Simulation summary

compound & system & theory & remark & result \\
\hline
the reaction Al(N(CH3)2)3Cl* → Al(N(CH3)2)2Cl* + N(CH3)2* on Al-terminated γ-TiAl(110) & - & rev-vdW-DF2 & this method missed its lab check & E$_{TS}$ − E$_{IS}$, with the adsorbed reactant as initial state 0.59 eV \\
amorphous oxide of In and Zn in the atomic ratio 1:3 & Zn atom (bonded to 4 O at 1.93 to 1.97 Å), pristine structure from quench run 1 & LAK on r2SCAN geometries & such values missed their lab check; a learned potential made the glass & ⁶⁷Zn quadrupole coupling C_Q (eQV_zz/h) -11.8 MHz \\
MeOH adsorbed on bare TiN(111), ending in Ti & coverage 1.08 per nm², reacted: split into CH3 (on Ti) and OH (on Ti), 1 C-O bond opened & r2SCAN+rVV10 & this method missed its lab check; the slab's magnetism is unchecked; the slab's magnetism is probably much exaggerated; other products may be lower & energy of reactive adsorption from the gas phase, negative for exothermic adsorption -4.92 eV \\
the gas-phase dissociation Sb(CF3)2⁺ (rearranged) → Sb(CF3)⁺ + CF3 & - & ωB97M-V//ωB97X-D3(BJ) & not checked against measurements & E$_{diss}$ at 0 K 2.63 eV \\
gas-phase dissociative ionization e⁻ + BH3(OMe2) → BH3 + Me2O⁺ + 2 e⁻ & - & ωB97M-V//ωB97X-D3(BJ) & not checked against measurements & 0 K thermochemical threshold energy 10.51 eV \\
the reaction Ti(CH3)2* → Ti(CH2)(CH3)* + H* on Al-terminated Al3Ti(110) & - & r2SCAN+rVV10//rev-vdW-DF2 & the same calculation in rev-vdW-DF2 missed its lab check; the barrier may be too low, as DFT didn't follow the whole path & E$_{TS}$ − E$_{IS}$, with the adsorbed reactant as initial state 0.85 eV \\
bare W(110) & tetrakis(dimethylamido)hafnium adsorbed on a full inhibitor layer of pyridine (bound by pyridine → C5H4N* + ½ H2; 4.7 per nm²), less one molecule per cell,, 1.48 nm² cell & r2SCAN+rVV10 & - & minimum molecule–inhibitor H–H distance 2.19 Å; h(Hf) of the precursor above the uppermost heavy atom of the unperturbed layer 2.6 Å; net QTAIM (Bader) charge of the adsorbed species 0.00 e \\
SiO$_{2}$-covered Si(001) & Si atom (bonded to 1 O at 1.68 Å and 3 Si at 2.33 to 2.58 Å; 1.4 Å from the defect's centre; 0.7 Å into the Si from the interface) at an O vacancy (charge 0; 0.3 Å into the Si from the interface) in a stack & HSE06 ΔSCF & atoms' shifts narrowly missed their lab check; one small model of the interface; the frozen core made Si's shifts 12% too large in test molecules & silicon 2p core-electron binding energy relative to its average inside the Si with the defect absent 1.16 eV \\